Relaxed structures from a DFT study of Si on P's site at the In core of the 30° Shockley partial in InP (F-43m)

They can include metastable forms and reference structures, such as a clean host or a free molecule. Learned potentials proposed many of the starting structures, and made any amorphous part.

The defect in the perfect supercell (In288P287Si, charge -1), relaxed in r2SCAN:
576
Lattice="21.7031 -20.4618 0 21.7031 20.4618 0 0 0 16.707" pbc="T T T"
P 21.703 -17.903 0.002
In 24.113 -17.052 0.002
P 16.878 -14.494 0.002
P 24.114 -14.494 0.001
In 19.289 -13.643 0.001
In 26.525 -13.64 0
P 12.055 -11.083 0.002
P 19.29 -11.084 0.001
P 26.524 -11.084 -0.001
In 14.466 -10.233 0.001
In 21.702 -10.232 -0.001
P 14.466 -7.674 0.001
P 21.701 -7.674 -0.001
P 28.938 -7.672 -0.001
In 9.643 -6.821 0.001
In 16.878 -6.823 0
P 9.644 -4.263 0.001
P 16.878 -4.265 -0.001
P 31.331 -4.255 0.019
P 38.605 -4.256 0
In 4.82 -3.41 0.001
In 12.055 -3.411 0
P 4.821 -0.853 0.001
P 12.056 -0.854 0
P 40.997 -0.852 0
P 33.745 -0.843 0.02
In 7.232 -0.001 0.001
In 14.467 -0.001 -0.001
P 7.233 2.556 0
P 28.937 2.556 -0.001
P 36.169 2.555 0.002
In 9.644 3.409 -0.001
In 16.88 3.408 -0.002
In 31.35 3.41 -0.002
In 38.578 3.407 0
P 9.644 5.964 -0.001
P 16.879 5.963 -0.001
P 24.112 5.968 -0.002
P 31.346 5.97 0
In 12.056 6.821 -0.002
In 26.524 6.82 -0.001
In 33.758 6.819 0.001
P 26.523 9.379 0
In 14.473 10.223 0.007
In 21.697 10.233 -0.001
In 28.934 10.232 0.001
P 14.468 12.761 -0.001
P 21.698 12.79 -0.001
P 28.934 12.79 0.001
In 24.108 13.642 0.001
In 16.863 13.651 -0.001
P 24.114 16.199 0.002
In 19.297 17.048 0.01
In 21.7 20.461 0.003
In 20.492 -17.055 2.089
P 20.495 -14.496 2.089
P 27.732 -14.493 2.088
In 15.672 -13.643 2.089
In 22.906 -13.643 2.089
P 15.672 -11.084 2.09
P 22.907 -11.085 2.088
P 30.145 -11.081 2.086
In 10.849 -10.232 2.09
In 18.084 -10.233 2.089
In 25.319 -10.231 2.087
In 32.558 -10.222 2.082
P 10.849 -7.673 2.09
P 18.084 -7.675 2.088
P 25.318 -7.674 2.087
P 32.556 -7.668 2.081
In 13.261 -6.822 2.089
In 20.496 -6.823 2.087
In 27.732 -6.82 2.084
In 34.973 -6.81 2.074
P 6.028 -4.262 2.089
P 13.261 -4.264 2.088
P 20.494 -4.265 2.086
P 27.713 -4.263 2.094
P 34.953 -4.256 2.103
In 8.438 -3.41 2.089
In 15.672 -3.412 2.087
In 22.906 -3.412 2.085
In 30.127 -3.413 2.09
In 37.367 -3.422 2.075
P 1.207 -0.852 2.091
P 8.439 -0.853 2.089
P 15.673 -0.855 2.087
P 22.907 -0.854 2.085
P 30.138 -0.85 2.092
P 37.371 -0.858 2.084
In 3.615 0.001 2.09
In 10.85 -0.001 2.088
In 18.085 -0.003 2.086
In 25.321 -0.002 2.085
In 32.55 0.013 2.091
In 39.78 -0.008 2.085
P 3.617 2.559 2.09
P 10.851 2.556 2.088
P 18.085 2.554 2.087
P 25.319 2.557 2.086
P 32.547 2.572 2.096
P 39.785 2.554 2.088
In 6.028 3.412 2.089
In 13.262 3.409 2.087
In 20.496 3.41 2.086
In 27.732 3.409 2.086
In 34.963 3.408 2.088
P 13.263 5.964 2.087
P 20.496 5.967 2.086
P 27.729 5.968 2.088
P 34.964 5.969 2.091
In 8.441 6.825 2.086
In 15.677 6.813 2.091
In 22.906 6.821 2.086
In 30.141 6.822 2.088
P 15.679 9.363 2.094
P 22.906 9.379 2.087
P 30.14 9.381 2.089
In 18.083 10.234 2.088
In 25.316 10.232 2.088
P 18.083 12.789 2.085
P 25.317 12.789 2.089
In 20.492 13.641 2.09
In 27.727 13.643 2.089
P 20.509 16.198 2.097
In 22.913 17.051 2.095
P 21.701 -17.906 4.178
In 24.111 -17.052 4.178
P 16.877 -14.497 4.178
P 24.114 -14.494 4.177
In 19.288 -13.645 4.178
In 26.525 -13.64 4.176
P 12.054 -11.083 4.179
P 19.289 -11.086 4.177
P 26.526 -11.083 4.175
In 14.466 -10.233 4.178
In 21.701 -10.233 4.176
In 28.94 -10.227 4.174
P 14.466 -7.674 4.178
P 21.7 -7.675 4.176
P 28.938 -7.67 4.174
In 9.643 -6.821 4.178
In 16.878 -6.823 4.177
In 24.113 -6.822 4.175
In 31.354 -6.816 4.169
P 9.645 -4.263 4.177
P 16.877 -4.265 4.176
P 24.103 -4.264 4.177
P 31.342 -4.259 4.177
P 38.58 -4.263 4.174
In 4.824 -3.409 4.18
In 12.056 -3.411 4.177
In 19.288 -3.413 4.174
In 26.514 -3.41 4.179
In 33.761 -3.413 4.179
P 4.823 -0.852 4.179
P 12.056 -0.854 4.177
P 19.29 -0.856 4.174
P 26.52 -0.851 4.177
P 33.753 -0.85 4.178
P 40.991 -0.854 4.176
In 7.233 0.001 4.178
In 14.468 -0.002 4.176
In 21.702 -0.001 4.173
In 28.934 0.001 4.176
In 36.167 -0.008 4.172
P 7.234 2.559 4.177
P 14.468 2.555 4.176
P 21.702 2.556 4.174
P 28.933 2.561 4.178
P 36.167 2.554 4.178
In 9.646 3.413 4.176
In 16.881 3.405 4.177
In 24.113 3.41 4.173
In 31.343 3.419 4.181
In 38.578 3.405 4.176
P 9.646 5.969 4.175
P 16.883 5.96 4.179
P 24.112 5.968 4.175
P 31.343 5.977 4.18
In 12.058 6.825 4.174
In 19.291 6.821 4.176
In 26.524 6.821 4.176
In 33.758 6.82 4.179
P 12.057 9.38 4.173
P 19.291 9.377 4.176
P 26.523 9.379 4.176
In 14.471 10.234 4.174
In 21.701 10.231 4.177
In 28.934 10.233 4.176
P 14.466 12.788 4.172
P 21.702 12.788 4.178
P 28.935 12.791 4.177
In 16.877 13.642 4.174
In 24.111 13.641 4.179
P 24.119 16.199 4.182
In 19.286 17.047 4.177
In 21.697 20.459 4.178
In 20.492 -17.055 6.267
P 20.495 -14.496 6.266
P 27.732 -14.493 6.265
In 15.671 -13.645 6.266
In 22.907 -13.643 6.265
P 15.671 -11.086 6.266
P 22.908 -11.085 6.264
P 30.144 -11.081 6.263
In 10.849 -10.23 6.267
In 18.083 -10.234 6.266
In 25.32 -10.23 6.264
P 10.849 -7.672 6.266
P 18.083 -7.676 6.265
P 25.319 -7.673 6.263
P 32.554 -7.67 6.263
In 13.261 -6.822 6.266
In 20.495 -6.824 6.264
In 27.734 -6.819 6.263
In 34.97 -6.82 6.263
P 6.031 -4.262 6.267
P 13.261 -4.264 6.265
P 20.489 -4.266 6.264
P 27.724 -4.261 6.263
P 34.964 -4.263 6.264
In 8.441 -3.41 6.266
In 15.672 -3.413 6.264
In 22.899 -3.411 6.263
In 30.14 -3.411 6.263
In 37.376 -3.416 6.265
P 1.204 -0.853 6.267
P 8.44 -0.852 6.266
P 15.674 -0.855 6.264
P 22.904 -0.853 6.263
P 30.138 -0.851 6.264
P 37.372 -0.855 6.266
In 3.613 0 6.266
In 10.851 0.001 6.265
In 18.086 -0.005 6.264
In 25.316 0.001 6.263
In 32.553 0.001 6.265
In 39.782 -0.006 6.266
P 3.616 2.558 6.266
P 10.851 2.558 6.264
P 18.088 2.551 6.264
P 25.316 2.559 6.264
P 32.548 2.562 6.266
P 39.785 2.555 6.266
In 6.027 3.412 6.265
In 13.263 3.412 6.263
In 20.498 3.409 6.263
In 27.728 3.412 6.265
In 34.963 3.406 6.267
P 13.263 5.968 6.263
P 20.497 5.966 6.264
P 27.728 5.971 6.265
P 34.963 5.966 6.267
In 8.441 6.825 6.264
In 15.675 6.821 6.263
In 22.908 6.82 6.264
In 30.138 6.828 6.266
P 15.674 9.376 6.263
P 22.908 9.377 6.265
P 30.139 9.385 6.266
In 10.854 10.237 6.263
In 18.084 10.232 6.264
In 25.318 10.231 6.266
P 18.084 12.788 6.264
P 25.319 12.788 6.267
In 20.494 13.641 6.266
In 27.729 13.642 6.266
P 20.496 16.199 6.266
In 22.905 17.05 6.267
P 24.104 -4.264 8.349
In 26.515 -3.41 8.348
In 33.761 -3.413 8.347
P 16.882 5.96 8.348
P 21.701 -17.906 8.355
In 24.111 -17.052 8.354
P 16.877 -14.497 8.355
P 24.113 -14.494 8.354
In 19.288 -13.645 8.354
In 26.525 -13.64 8.353
P 12.054 -11.083 8.355
P 19.289 -11.086 8.354
P 26.526 -11.083 8.352
In 14.466 -10.233 8.354
In 21.701 -10.233 8.353
In 28.939 -10.227 8.353
P 14.466 -7.674 8.354
P 21.7 -7.675 8.352
P 28.938 -7.671 8.352
In 9.643 -6.821 8.355
In 16.878 -6.823 8.354
In 24.113 -6.822 8.351
In 31.354 -6.816 8.356
P 9.645 -4.263 8.355
P 16.876 -4.265 8.354
P 31.342 -4.259 8.35
P 38.58 -4.263 8.356
In 4.823 -3.41 8.353
In 12.056 -3.411 8.354
In 19.288 -3.413 8.353
P 4.822 -0.852 8.354
P 12.056 -0.854 8.353
P 19.29 -0.856 8.353
P 26.52 -0.852 8.35
P 33.752 -0.851 8.352
P 40.991 -0.855 8.356
In 7.233 0.001 8.354
In 14.468 -0.002 8.352
In 21.702 -0.001 8.352
In 28.935 0 8.353
In 36.167 -0.008 8.359
P 7.234 2.558 8.353
P 14.468 2.555 8.351
P 21.701 2.556 8.352
P 28.933 2.561 8.352
P 36.167 2.554 8.355
In 9.645 3.413 8.352
In 16.881 3.405 8.35
In 24.113 3.41 8.353
In 31.343 3.418 8.35
In 38.578 3.404 8.356
P 9.646 5.969 8.352
P 24.112 5.968 8.354
P 31.343 5.977 8.352
In 12.058 6.825 8.352
In 19.291 6.821 8.352
In 26.524 6.821 8.355
In 33.758 6.82 8.355
P 12.057 9.38 8.352
P 19.291 9.377 8.352
P 26.523 9.379 8.355
In 14.47 10.234 8.352
In 21.701 10.231 8.353
In 28.934 10.233 8.356
P 14.466 12.788 8.354
P 21.702 12.787 8.354
P 28.935 12.791 8.356
In 16.877 13.642 8.354
In 24.111 13.641 8.355
P 24.118 16.198 8.353
In 19.286 17.047 8.355
In 21.697 20.459 8.356
In 20.492 -17.055 10.444
P 20.495 -14.496 10.443
P 27.732 -14.493 10.441
In 15.672 -13.643 10.443
In 22.906 -13.643 10.442
P 15.672 -11.084 10.442
P 22.907 -11.085 10.441
P 30.144 -11.082 10.441
In 10.849 -10.232 10.444
In 18.084 -10.233 10.442
In 25.319 -10.231 10.441
In 32.558 -10.223 10.444
P 10.849 -7.673 10.444
P 18.084 -7.675 10.442
P 25.318 -7.674 10.439
P 32.556 -7.669 10.444
In 13.261 -6.822 10.443
In 20.496 -6.823 10.441
In 27.732 -6.82 10.443
P 6.028 -4.262 10.443
P 13.261 -4.264 10.443
P 20.494 -4.265 10.441
P 27.714 -4.263 10.433
P 34.952 -4.256 10.424
In 8.438 -3.41 10.443
In 15.672 -3.412 10.442
In 22.906 -3.412 10.44
In 30.128 -3.413 10.438
P 1.206 -0.853 10.443
P 8.439 -0.853 10.442
P 15.673 -0.855 10.441
P 22.907 -0.854 10.44
P 30.138 -0.851 10.436
P 37.371 -0.858 10.447
In 3.614 0 10.442
In 10.85 -0.001 10.441
In 18.085 -0.003 10.441
In 25.321 -0.002 10.442
In 32.55 0.013 10.439
In 39.779 -0.008 10.447
P 3.617 2.558 10.442
P 10.85 2.556 10.44
P 18.085 2.554 10.441
P 25.319 2.557 10.441
P 32.547 2.572 10.435
P 39.785 2.554 10.444
In 6.027 3.412 10.442
In 13.262 3.409 10.439
In 20.496 3.41 10.441
In 27.732 3.409 10.443
In 34.964 3.408 10.446
P 13.262 5.964 10.439
P 20.495 5.967 10.441
P 27.729 5.968 10.443
P 34.964 5.969 10.443
In 8.441 6.824 10.441
In 15.677 6.812 10.436
In 22.906 6.821 10.442
In 30.141 6.822 10.444
P 15.678 9.363 10.432
P 22.906 9.379 10.443
P 30.14 9.381 10.444
In 18.082 10.234 10.44
In 25.316 10.232 10.443
P 18.083 12.788 10.443
P 25.317 12.789 10.444
In 20.491 13.641 10.441
In 27.727 13.642 10.444
P 20.508 16.198 10.436
In 22.912 17.051 10.44
In 34.973 -6.811 10.452
In 37.367 -3.422 10.453
P 21.702 -17.904 12.531
In 24.112 -17.052 12.531
P 16.878 -14.494 12.531
P 24.113 -14.494 12.53
In 19.289 -13.643 12.531
In 26.524 -13.641 12.529
P 12.055 -11.084 12.532
P 19.29 -11.084 12.53
P 26.524 -11.084 12.528
In 14.466 -10.233 12.531
In 21.702 -10.232 12.529
In 28.937 -10.227 12.53
P 14.467 -7.674 12.531
P 21.701 -7.674 12.529
P 28.938 -7.672 12.528
In 9.643 -6.821 12.532
In 16.878 -6.823 12.53
In 24.114 -6.821 12.528
In 31.356 -6.81 12.54
P 9.644 -4.263 12.531
P 16.878 -4.265 12.53
P 24.111 -4.263 12.528
P 31.332 -4.255 12.509
P 38.602 -4.257 12.53
In 4.82 -3.41 12.531
In 12.055 -3.411 12.531
In 19.29 -3.413 12.529
In 26.526 -3.413 12.53
In 33.769 -3.418 12.55
P 4.821 -0.853 12.531
P 12.056 -0.854 12.53
P 19.291 -0.855 12.529
P 26.526 -0.853 12.529
P 40.996 -0.853 12.532
P 33.745 -0.842 12.51
In 7.231 -0.001 12.53
In 14.467 -0.001 12.529
In 21.703 -0.001 12.528
In 28.943 -0.005 12.532
In 36.162 -0.012 12.543
P 7.232 2.556 12.53
P 14.468 2.555 12.528
P 21.702 2.557 12.528
P 28.937 2.556 12.53
P 36.169 2.555 12.531
In 9.644 3.409 12.529
In 16.88 3.408 12.529
In 24.114 3.41 12.529
In 31.35 3.41 12.533
In 38.578 3.407 12.532
P 9.644 5.964 12.529
P 16.879 5.963 12.528
P 24.112 5.968 12.53
P 31.346 5.97 12.531
In 12.056 6.82 12.527
In 19.288 6.823 12.529
In 26.524 6.82 12.531
In 33.758 6.819 12.532
P 12.056 9.371 12.529
P 19.288 9.379 12.53
P 26.523 9.379 12.531
In 14.472 10.222 12.519
In 21.697 10.233 12.53
In 28.934 10.232 12.532
P 14.467 12.76 12.528
P 21.698 12.79 12.532
P 28.934 12.79 12.532
In 16.862 13.65 12.529
In 24.108 13.642 12.532
P 24.115 16.199 12.532
In 19.293 17.047 12.522
In 21.698 20.46 12.531
In 20.5 -17.046 14.62
P 20.499 -14.488 14.62
P 27.726 -14.5 14.618
In 15.672 -13.644 14.62
In 22.91 -13.639 14.619
P 15.672 -11.084 14.62
P 22.909 -11.082 14.618
P 30.132 -11.097 14.617
In 10.849 -10.232 14.62
In 18.084 -10.233 14.619
In 25.321 -10.229 14.617
P 10.849 -7.673 14.62
P 18.084 -7.675 14.618
P 25.32 -7.672 14.617
P 32.551 -7.7 14.617
In 13.261 -6.822 14.619
In 20.496 -6.823 14.617
In 27.735 -6.819 14.617
In 34.965 -6.799 14.617
P 6.027 -4.262 14.62
P 13.261 -4.264 14.619
P 20.494 -4.265 14.617
P 27.731 -4.262 14.617
Si 34.963 -4.265 14.617
In 8.438 -3.411 14.62
In 15.672 -3.412 14.618
In 22.907 -3.412 14.616
In 30.156 -3.421 14.617
In 37.351 -3.419 14.619
P 1.204 -0.854 14.62
P 8.438 -0.853 14.619
P 15.673 -0.855 14.617
P 22.908 -0.854 14.616
P 30.147 -0.857 14.618
P 37.398 -0.843 14.62
In 3.612 -0.002 14.62
In 10.85 -0.001 14.618
In 18.085 -0.003 14.617
In 25.322 -0.002 14.617
In 32.568 -0.01 14.618
In 39.789 0.011 14.62
P 3.614 2.555 14.62
P 10.85 2.556 14.618
P 18.085 2.554 14.617
P 25.32 2.557 14.617
P 32.552 2.556 14.619
P 39.796 2.57 14.62
In 6.024 3.407 14.619
In 13.262 3.41 14.617
In 20.496 3.41 14.617
In 27.733 3.408 14.618
In 34.964 3.406 14.62
P 13.262 5.965 14.616
P 20.495 5.967 14.617
P 27.73 5.968 14.619
P 34.964 5.967 14.62
In 8.434 6.814 14.617
In 15.674 6.819 14.617
In 22.906 6.822 14.618
In 30.141 6.822 14.619
P 15.672 9.371 14.617
P 22.905 9.379 14.618
P 30.14 9.38 14.62
In 10.84 10.223 14.616
In 18.077 10.237 14.617
In 25.316 10.232 14.619
P 18.077 12.792 14.618
P 25.317 12.789 14.62
In 20.485 13.644 14.619
In 27.727 13.642 14.62
P 20.498 16.201 14.619
In 22.904 17.049 14.62
In 28.937 -10.227 16.704
In 24.115 -6.821 16.705
In 31.356 -6.81 16.693
P 24.111 -4.263 16.704
In 19.289 -3.413 16.705
In 26.526 -3.413 16.703
In 33.768 -3.418 16.684
P 19.291 -0.855 16.705
P 26.526 -0.853 16.705
In 21.703 -0.001 16.704
In 28.943 -0.005 16.704
In 36.161 -0.012 16.696
P 14.468 2.555 16.705
P 21.702 2.557 16.705
In 24.114 3.41 16.705
In 19.289 6.823 16.705
P 12.057 9.372 16.704
P 19.287 9.379 16.705
